Calculated properties

Calculations on Bi₂OSe₂(102) surface (P4/nmm) (outermost layer Se, subsurface Se and O) with r2SCAN+rVV10 yield a surface energy γ of 0.7 J/m².
Calculations on F on O's site next to Hf on Si's site in alpha-quartz SiO2 (P3221) with PBE0 yield a (-1/+1) charge transition level above the VBM of 5.57 eV.
Calculations on a Sb–S defect pair (Sb(Si)–S(Si)) in Si with DFT-HSE06 yield a defect magnetic moment μ in the q = +1 state of 0 Bohr magnetons and a defect magnetic moment μ in the q = 0 state of 1 Bohr magnetons.
With DFT-r2SCAN, we obtain for the (001) surface of Mg2RhZn (Cmcm) (ending in Zn over Mg2Rh) a work function of 3.7 eV.